When HgMgZn4S4Se2 (Cm) is calculated with r2SCAN, the enthalpy of formation is -0.91 eV per atom.
When TiIn3O6 (R3) is calculated with PBE, the enthalpy of formation is -1.85 eV per atom.